Q: What does r²SCAN+SOC give for CdGaAlTe4 (#82)?
A: The valence-band split-off energy is 0.82 eV, the valence-band spin splitting is 0.00 meV, the magnitude of the conduction-band spin splitting is 0.00 meV and the coefficient α of the linear-in-k spin splitting in the conduction band is 0.16 eV Å.

Task: estimate the r2SCAN result for HfMoN (#129).
Answer: mean Bader effective charge QB of Hf 2.01 e, mean Bader effective charge QB of Mo -0.12 e and mean Bader effective charge QB of N -1.88 e

Task: estimate the r²SCAN+rVV10 result for Y3ZrSb4 (#65).
Answer: Y 4d projected DOS at the Fermi level (states/eV per Y atom) 0.28, Zr 4d projected DOS at the Fermi level (states/eV per Zr atom) 0.90, Sb 5s projected DOS at the Fermi level (states/eV per Sb atom) 0.004 and Sb 5p projected DOS at the Fermi level (states/eV per Sb atom) 0.096

Task: estimate the r2SCAN result for LaAu3 (#194).
Answer: N(EF) with SOC 0.40 per eV per atom

Task: estimate the r2SCAN result for Hf2FeCoIr2In2 (#115).
Answer: formation energy from the elements -0.50 eV atom⁻¹

Q: What does r2SCAN give for BaUO2(PO4)F (#14)?
A: The stiffness matrix element C46 is 6.4 GPa.

Task: estimate the r²SCAN+U result for NaNpW2O8 (#82).
Answer: closest W–O contact distance 1.79 Å, closest Np–O contact distance 2.46 Å and closest Na–O contact distance 2.50 Å

Task: estimate the r2SCAN result for Rh2AgB (#166).
Answer: electronic density of states at the Fermi level N(EF) 0.49 per eV per atom

Task: estimate the r2SCAN result for Ca2CuAu6 (#164).
Answer: absolute value of eQV_zz/h at the copper nucleus 16.4 MHz and highest Cu NQR frequency 8.19 MHz

Q: What does r2SCAN give for Y2Ag2Ge3 (#63)?
A: The worst-axis ρ0λ is 75.1 ×10⁻¹⁶ Ω m².

Q: What does r2SCAN give for BaAg2 (#191)?
A: The interband contribution to ε2 at 3 eV is 4.8 and the interband contribution to ε2 at 5 eV is 3.2.

Q: What does r2SCAN give for Cu4Au (#87)?
A: The color coordinate L* is 84, the CIELAB a* (+ red, − green) is 0.00, the b* (CIELAB color) is 9 and the chroma in the CIE L*a*b* colour space is 9.

Q: What does r2SCAN give for Sc2AgAl (#225)?
A: The mean Bader effective charge QB of Sc is 1.46 e, the mean Bader effective charge QB of Ag is -1.48 e and the mean Bader effective charge QB of Al is -1.45 e.

Task: estimate the r2SCAN result for Ti2Co5GaB2 (#127) (remark: metallic, and in good metals electrons carry most of the heat).
Answer: bulk/shear modulus ratio 1.78, longitudinal speed of sound 7.21 km/s, sound velocity vT (shear mode) 4.08 km/s, Debye-averaged speed of sound 4.54 km/s, Debye temperature 618 K and minimum lattice thermal conductivity κ_min 1.8 W/m-K

Q: What does r²SCAN+rVV10 give for Mn2SnS6 (#12)?
A: The formation energy from the elements is -0.68 eV atom⁻¹.

Task: estimate the r2SCAN result for Ba2BiCu2S5 (#12).
Answer: absolute value of eQV_zz/h at the bismuth nucleus 37.9 MHz, highest Bi NQR frequency 6.16 MHz, electric field gradient (EFG) Vzz at copper nuclei 5.70 ×10²¹ V/m², ηQ(Cu) 0.46, absolute value of eQV_zz/h at the copper nucleus 30.3 MHz and highest Cu NQR frequency 15.7 MHz

Task: estimate the r²SCAN+SOC result for Ba4GeBr4 (#12).
Answer: valence-band spin splitting 0.00 meV, valence-band linear Rashba/Dresselhaus spin-splitting coefficient 0.00 eV Å, magnitude of the conduction-band spin splitting 0.00 meV and coefficient α of the linear-in-k spin splitting in the conduction band 0.00 eV Å

Task: estimate the r²SCAN+rVV10 result for C15H10O2 (#2).
Answer: splitting of the top two valence bands 0.36 eV

Q: What does r²SCAN+rVV10 give for C3H14Cl5N (#9)?
A: The closest H–N contact distance is 1.03 Å, the closest C–H contact distance is 1.09 Å and the closest H–Cl contact distance is 1.31 Å.

Q: What does r²SCAN+U+rVV10 give for TlMnSnCl5 (#15)?
A: The valence-band hole effective mass at an angle of 5° to c is 0.84 m_e, the mh* along b is 5.1 m_e and the hole effective mass at 5 degrees from the direction perpendicular to the bc plane is 14 m_e.

Q: What does r²SCAN+U shifted to the HSE06 gap give for K2Fe2O(BO3)2 (P321)?
A: The real part of the refractive index at 589 nm with the electric field perpendicular to c is 1.71 and the refractive index nc at 589 nm is 1.73.

Q: What does HSE06 give for CsKMoBr6 (#149)?
A: The calculated band gap is 1.47 eV.

Task: estimate the r2SCAN result for MgZn7O8 (#8).
Answer: average atomic basin volume of magnesium from Bader analysis 5.0 Å3, average atomic basin volume of zinc from Bader analysis 10.6 Å3 and average atomic basin volume of oxygen from Bader analysis 13.7 Å3

Task: estimate the r²SCAN+U result for LiMn2(P2O7)2 (#1).
Answer: closest P–O contact distance 1.46 Å, closest Mn–O contact distance 1.83 Å and closest Li–O contact distance 1.90 Å